Calculated properties

Formula; Symmetry; Case; Theory; Remark; Result
N2O adsorbed on the Mo(110) surface with 2.3 preadsorbed EtCp ligands per nm²; -; 1.75 nm² cell; optB88-vdW//rev-vdW-DF2; "the same calculation in rev-vdW-DF2 missed its lab check on clean surfaces; an adsorbed state may be short-lived; it may split as it lands"; adsorption energy ΔE_ads (exothermic negative) -3.27 eV
ordered AlSb0.75As0.25; P-43m; Fe interstitial, an ordered alloy, in the growth that favours it most, with chemical potentials relative to the elements of -0.1 eV for Fe; r²SCAN+rVV10 with HSE06 band edges; "a lower state may be missing; not checked against measurements"; "formation energy at the VBM for charge state +3 1.94 eV; formation energy at the VBM for charge state +2 1.13 eV; formation energy at the VBM for charge state +1 1.12 eV; formation energy at the VBM for charge state 0 2.26 eV; formation energy at the VBM for charge state -2 5.88 eV; formation energy ΔEf with the Fermi level at the center of the bandgap 1.83 eV"
dissociation of adsorbed Si2Cl6 into adsorbed SiCl2SiCl3 and Cl on the Si-terminated C54-TiSi2(111) surface precovered with 3.7 CH3CH(CH3)O/nm²; -; 1.36 nm² cell; harmonic transition-state theory on RPBE//rev-vdW-DF2; "the surface itself rearranges; the barrier may be too low, as DFT didn't follow the whole path; may be too fast, as any rise to the separated fragments isn't counted"; log₁₀ of the reaction probability per gas-surface collision at 300 °C, without blocking by the layer -16.5
cubic yttrium(III) oxide; Ia-3; H interstitial, net spin 0 μB at charge +1 and 1 μB at charge 0; DD-r²SCAN; "one charge is never the lowest (negative U); such values missed their lab check"; "reorganization energy in charge state +1, from the optimized geometry of charge state 0 1.43 eV; Huang–Rhys factor S for relaxation in charge state +1 from the geometry of charge state 0 38; ħω_eff, charge state q = +1, along the +1/0 configuration coordinate 34 meV; ħω_eff, charge state q = 0, along the +1/0 configuration coordinate 34 meV"
the gas-phase protolysis SnCl2I2 + HI → SnClI3 + HCl; -; -; r²SCAN-D4//ωB97X-D3(BJ); the same calculation in ωB97M-V missed its lab check on activation energies; enthalpy of activation at 298 K (singlet pathway, from separated reactants) 52.7 kJ mol⁻¹
aluminium arsenide; -; Fe substituting for Al, in its lowest form at each charge; DD-r²SCAN; not checked against measurements; one third of the trace of the isotropic elastic dipole tensor, Tr(P)/3, in the 0 charge state (positive if the defect expands the lattice) -0.1 eV
monoclinic zirconium oxide; P21/c; Hg substituting for Zr, charge -1, spin 1/2, about C1 symmetry, nucleus: Zr with 7 O at 2.01 to 2.33 Å, 4.67 Å from the atom with the most spin; DD-PBE0 on HSE06 geometries; "this charge is never the stable one; the isotropic part lacks core polarization"; anisotropic component (A∥ − A_iso)/2 of the ⁹¹Zr hyperfine tensor -2.82 MHz
amorphous phase of Ru72Al18N10; -; melt-quenched; GGA-PBEsol; a learned potential made the glass; "minimum N–N pair distance r_min 2.50 Å; N–Al distance of closest approach 1.84 Å; N–Ru distance of closest approach 1.85 Å; minimum Al–Al pair distance r_min 2.59 Å; Al–Ru distance of closest approach 2.37 Å; minimum Ru–Ru pair distance r_min 2.35 Å"
a-GaZnO (Ga:Zn = 2:1); -; "O atom (of a hydroxyl; neighbours Ga at 1.93 Å (which has 4 O), Ga at 2.15 Å (6 O); H at 0.966 Å; 0.97 Å from the defect) at interstitial H (charge -1; as a hydroxyl; nearest metals Ga at 2.5 Å, Ga at 2.7 Å, Ga at 3.1 Å, Ga at 3.3 Å and Ga at 3.3 Å)"; r2SCAN meta-GGA; "not checked against measurements; a learned potential made the glass; metals trap two of the electrons; includes a lasting rearrangement of the glass; without the cell's charged background, about 0.2 eV higher per unit of positive charge; with the core hole its sign may differ"; "initial-state O 1s core-level binding energy shift relative to the O average in the defect-free film 0.23 eV; O 1s BE shift (initial state only, same atom, defective minus pristine) -0.70 eV"
gallium mononitride; -; Fe substituting for Ga adjacent to Sn substituting for Ga, charge 0, spin 2, about Cs symmetry, nucleus: Sn with 4 N at 2.00 to 2.07 Å, part of the defect, 3.25 Å from the atom with the most spin; HSE06 hybrid DFT; the isotropic part lacks core polarization; "isotropic component of the tin-119 hyperfine tensor 9.06 MHz; anisotropic ¹¹⁹Sn hyperfine coupling constant b (A∥ = a + 2b) -0.83 MHz"
wurtzite Al0.67Sc0.33N with 2.08% Mg and 2.08% Si on the cation sublattice; -; stress-free, one quasi-random Al30Sc16SiMgN48 cell; DFT-LDA; -; open-circuit LA velocity along c, vL^D 8.53 km/s
hydroxylated α-cristobalite SiO2(101) (single silanols, 4.9 OH/nm²); -; band of the bend of OH bonded to Si and Sn (one mode per cell) at the reacting site after the step Sn-O-H* + HfCl4 → Sn-O-HfCl3* + HCl (earlier: SnCl4 binds at O-H and loses Cl as HCl, then H2O replaces the grafted group's Cl with OH, releasing HCl (three times)), 1.6 nm² cell; GGA-PBEsol; "not checked against measurements; the product may have lower forms"; IR intensity per cell with the field normal to the surface 110 km/mol
metallic silver; Fm-3m; S interstitial at the 1/2⟨110⟩ edge dislocation, Burgers vector 1/2⟨110⟩, line along ⟨112⟩, glide plane (111), one defect per 9.9 Å of line; GGA-PBEsol; the same calculation in r2SCAN missed its lab check; Eb to the dislocation, positive if attractive 1.19 eV
symmetric tilt boundary on the (30-31) plane of hcp titanium, rotation axis [1-210]; -; -; LDA + Landauer transport; "the same calculation in r2SCAN missed its lab check; its magnetic state is unsure"; "AR 2.40 fΩ m²; mean reflection coefficient for electrons 60.2 %; area-normalised Landauer conductance, G/A 0.2505 ×10¹⁵ S/m²"
hydroxylated (001) face of anatase-phase TiO2 bearing 4.7 terminal OH groups per square nanometer; -; O atom (bonded to H and O, and to Ti of the surface) of intact adsorbed H2O2, coverage 0.78 per nm²; r²SCAN on r²SCAN+rVV10 geometries; the real surface's full reconstruction is left out; ground-state q_Bader(O) -0.67 e
hexagonal La2O3(0001) hydroxylated to 10.0 OH groups/nm²; -; "surface O atom (bonded to 2 La, and to Zr of the adsorbate; 0.3 Å below the adsorbate-free surface's top heavy atom) beside the adsorbed product of the step O-H* + Zr(NMe2)4 → O-Zr(NMe2)3* + HNMe2, coverage 0.83 per nm²"; r²SCAN on r²SCAN+rVV10 geometries; "one of several forms of this termination; the surface is metastable, as it has a lower form; the product may have lower forms"; ground-state q_Bader(O) -1.31 e
unpassivated, adsorbate-free Ge(001) surface, 2×1; -; "reaction AsH2C(CH3)3(g) → AsHC(CH3)3* + H* (dissociative adsorption; AsHC(CH3)3 goes to the Ge atom and H to the Sn atom) at the two atoms of one dimer (bare Ge and bare Sn), 2.56 nm² cell"; HSE06-D3(BJ)//r²SCAN+rVV10; not checked against measurements; "precursor-state adsorption energy before reaction (negative = bound) -1.57 eV; reaction energy from separated reactants to product -1.62 eV"
zinc-blende Si0.5Ge0.5; F-43m; P substituting for Si adjacent to a vacant Si site, an ordered alloy, net spin 2 μB at charge -1 and 1 μB at charge -2; HSE06 hybrid DFT; "the same atoms are lower as another defect; the spin is unsure; such values missed their lab check"; "reorganization energy in charge state -1, from the optimized geometry of charge state -2 0.18 eV; Huang–Rhys factor S for relaxation in charge state -1 from the geometry of charge state -2 15; ħω_eff, charge state q = -1, along the -1/-2 configuration coordinate 12 meV; reorganization energy in charge state -2, from the optimized geometry of charge state -1 0.16 eV; Huang–Rhys factor S for relaxation in charge state -2 from the geometry of charge state -1 14; ħω_eff, charge state q = -2, along the -1/-2 configuration coordinate 12 meV"
zinc blende Zn0.67Mg0.33O with Ti on 4.17% of the cation sites and compensating vacancies on 4.17% of the cation sites; -; stress-free, one quasi-random Zn28Mg16Ti2O48 cell; DFT-LDA; not checked against measurements; lattice constant a 4.512 Å
an N vacancy near the interface of SiO2 on Si3N4 (model 2); -; 6.3 Å into the amorphous Si3N4 from interface 2, at a site bonded to 3 Si; HISS; "one site in one model; the defect moves or rebonds away from this site; not converged with the cell's size; the same calculation in HSE06 missed its lab check"; "Hubbard U of the defect level, U_eff, with q = -1 as the middle charge state 1.51 eV; Hubbard U of the defect level, U_eff, with q = -2 as the middle charge state -0.13 eV"
single W adatom on the Ta_0.75Mo_0.25 top layer of Ta(110); -; -; transition-state theory on RPBE with r²SCAN+rVV10's prefactor; "not checked against measurements; the added element's arrangement is assumed"; "Γ_hop per path in the easiest direction at 25 °C 7e-10 s⁻¹; Γ_hop per path in the easiest direction at 100 °C 1.5e-05 s⁻¹; Γ_hop per path in the easiest direction at 250 °C 1.2 s⁻¹; Γ_hop per path in the easiest direction at 400 °C 670 s⁻¹"
alpha-quartz GeO2; P3121; F on O's site next to F on O's site, charge +1, spin 1/2, about C1 symmetry, nucleus: O with 3 Ge at 1.82 to 2.08 Å, 2.08 Å from the atom with the most spin; r²SCAN on HSE06 geometries; this charge is never the stable one; "e²qQ/h for ¹⁷O 7.30 MHz; site spin magnetisation (Voronoi-cell integration) 0.090 electrons"
zinc blende GaN with Be on 8.33% of the cation sites and Si on 8.33% of the cation sites; -; stress-free, one quasi-random Ga40Be4Si4N48 cell; r²SCAN+rVV10; not checked against measurements; relative energy (wurtzite phase = 0) -10.0 meV per formula unit
monoclinic hafnium dioxide; P21/c; Sc substituting for Hf adjacent to W substituting for Hf, in its lowest form at each charge; r2SCAN meta-GGA; "the supercell may bias an open shell's anisotropy; not checked against measurements"; "formation energy sensitivity to equibiaxial tensile strain in the (001) plane for the defect with charge 0, ∂E_form/∂ε 85 meV/%; strain derivative of the defect formation energy under uniaxial tension along [100], charge state 0 25 meV/%"